crystal  case  method  remark  result
polar orthorhombic (Pca21) ZrO2 with Al on 3.12% of the cation sites and H on 1.56% of the anion sites  stress-free, one quasi-random Zr31AlO63H cell  HSE06  -  mean static permittivity (at fixed strain) 24.8; static permittivity along the long axis a (at fixed strain) 20.7; static permittivity along b (at fixed strain) 26.7; static permittivity along the polar axis c (at fixed strain) 26.8
polar orthorhombic (Pca21) ZrO2 with Sr on 6.25% of the cation sites and Ta on 12.5% of the cation sites  stress-free, one quasi-random Zr26Ta4Sr2O64 cell  GGA-PBEsol  -  mean static permittivity (at fixed strain) 29.7; static permittivity along the long axis a (at fixed strain) 23.8; static permittivity along b (at fixed strain) 33.9; static permittivity along the polar axis c (at fixed strain) 31.4
cation-codoped polar orthorhombic ZrO2 containing Sr (6.25% of cation sites) and W (6.25% of cation sites)  stress-free, Zr28Sr2W2O64 SQS supercell, one configuration  HSE06  -  mean static permittivity (at fixed strain) 29.7; static permittivity along the long axis a (at fixed strain) 22.4; static permittivity along b (at fixed strain) 31.2; static permittivity along the polar axis c (at fixed strain) 35.5
KNbO3 with the perovskite structure  single-domain R3m phase at 0 K, (111) thin film with 0% in-plane biaxial strain, axes a_pc ≤ b_pc ≤ c_pc, strain held fixed  LDA  the same calculation in r2SCAN+rVV10 missed its lab check; functionals give different space groups; the cell is polar, so this may be a frozen ferroelectric's response  mean static permittivity 79.6; static permittivity normal to the film 89.9; static permittivity along a 87.8; static permittivity along b 75.5; static permittivity along c 75.5
Gd-doped anatase TiO2 with 1 Gd on the Ti sublattice and 1 H at interstitial sites per 16 f.u.  lowest-energy configuration located, no residual stress, space group Pm, ideal anatase a ≤ b, single domain, 0 K, constant-strain (clamped) conditions  r2SCAN+rVV10 with PBEsol's Born charges and ε∞  this method missed its lab check; functionals disagree on whether it's polar  mean static permittivity 44.8; static permittivity along a 54.4; static permittivity along b 52.1; static permittivity along c 27.9
monoclinic P21/c Hf0.5Zr0.5O2 co-doped with Ca (3.12%) and Ta (6.25%) on the cation sublattice  stress-free, Zr15Hf14Ta2CaO64 SQS supercell, one configuration  r²SCAN  -  mean static permittivity (at fixed strain) 19.4; lowest principal static permittivity (at fixed strain) 15.7; middle principal static permittivity (at fixed strain) 20.2; highest principal static permittivity (at fixed strain) 22.1
Sn-doped m-HfO2 (P21/c), 6.25 cat% Sn  0% biaxial strain relative to the polar phase's (001) plane, lowest-energy orientation for this phase, one Hf30Sn2O64 SQS cell  GGA-PBEsol  not checked against measurements  mean static permittivity (at fixed strain) 18.1; static permittivity normal to the film (at fixed strain, with its long axis along the film's normal and its twofold axis in the film's plane) 15.2; mean optical permittivity 4.99; lowest principal static permittivity (at fixed strain) 14.9; middle principal static permittivity (at fixed strain) 19.4; highest principal static permittivity (at fixed strain) 20.2
rock-salt-structured MgO with 4 B-for-Mg substitutions and 2 Mg vacancies among 16 formula units  Cm symmetry, lowest in energy of the configurations tested, zero-stress cell, axes a_pc ≤ b_pc ≤ c_pc, single domain at constant strain and 0 K  GGA-PBEsol  the same calculation in r2SCAN+rVV10 missed its lab check; the rock-salt cell is partly reconstructed; r2SCAN+rVV10 misses the rise in permittivity seen in real (Be,Mg)O films  mean static permittivity 7.84; static permittivity along a 7.72; static permittivity along b 7.72; static permittivity along c 8.06